At the DFT (r2SCAN) level, RbNa2YCl6 (R3) shows a C<sub>13</sub> of 12.09 GPa, a C<sub>33</sub> of 26.58 GPa, a C<sub>44</sub> of 8.39 GPa, a Poisson's ratio (Hill) of 0.321, an isotropic aggregate V<sub>P</sub> of 3.331 km s⁻¹ and a polycrystalline transverse sound velocity of 1.711 km s⁻¹.
At the DFT-PBEsol level, In2GaAl2As5 (I-4m2) shows a C<sub>13</sub> of 49.25 GPa, a C<sub>33</sub> of 94.23 GPa, a C<sub>44</sub> of 43.87 GPa, a Poisson's ratio (Hill) of 0.276, a Vickers hardness predicted by an empirical model of 5.118 GPa and an isotropic aggregate V<sub>P</sub> of 4.744 km s⁻¹.
According to hybrid DFT (HSE06), tetragonal Ga<sub>2</sub>PtRu (P4/mmm) has a C<sub>13</sub> of 169.3 GPa, a C<sub>33</sub> of 302.7 GPa, a C<sub>44</sub> of 69.60 GPa, a Poisson's ratio (Hill) of 0.336, an isotropic aggregate V<sub>P</sub> of 4.995 km s⁻¹ and a polycrystalline transverse sound velocity of 2.483 km s⁻¹.
At the DFT-PBEsol level, tetragonal AsB<sub>4</sub>P<sub>2</sub>Sb (P-4m2) shows a C<sub>13</sub> of 73.75 GPa, a C<sub>33</sub> of 282.8 GPa, a C<sub>44</sub> of 143.6 GPa, a Poisson's ratio (Hill) of 0.159, a Vickers hardness predicted by an empirical model of 19.09 GPa and an isotropic aggregate V<sub>P</sub> of 8.177 km s⁻¹.
According to DFT-PBEsol, rhombohedral BaPtZn<sub>2</sub> (R-3m) has a C<sub>13</sub> of 26.86 GPa, a C<sub>33</sub> of 82.67 GPa, a C<sub>44</sub> of 10.83 GPa, a Poisson's ratio (Hill) of 0.367, an isotropic aggregate V<sub>P</sub> of 3.216 km s⁻¹ and a polycrystalline transverse sound velocity of 1.474 km s⁻¹.
At the DFT (r2SCAN) level, rhombohedral InScSe<sub>2</sub> (R-3m) shows a C<sub>13</sub> of 27.04 GPa, a C<sub>33</sub> of 85.03 GPa, a C<sub>44</sub> of 25.30 GPa, a Poisson's ratio (Hill) of 0.255, an isotropic aggregate V<sub>P</sub> of 3.960 km s⁻¹ and a polycrystalline transverse sound velocity of 2.272 km s⁻¹.
At the HISS level, hexagonal CuNb (P6<sub>3</sub>/mmc) shows a C<sub>13</sub> of 125.5 GPa, a C<sub>33</sub> of 255.8 GPa, a C<sub>44</sub> of 67.55 GPa, a Poisson's ratio (Hill) of 0.377, an isotropic aggregate V<sub>P</sub> of 5.303 km s⁻¹ and a polycrystalline transverse sound velocity of 2.357 km s⁻¹.
At the DFT-PBEsol level, tetragonal CaEuMg<sub>2</sub>Sr<sub>2</sub> (I4/mmm) (remark: not the ground state) shows a C<sub>13</sub> of 16.05 GPa, a C<sub>33</sub> of 22.97 GPa, a C<sub>44</sub> of 19.88 GPa, a maximum atom-resolved spin moment of 6.976 Bohr magnetons, a Poisson's ratio (Hill) of 0.248 and an isotropic aggregate V<sub>P</sub> of 3.330 km s⁻¹.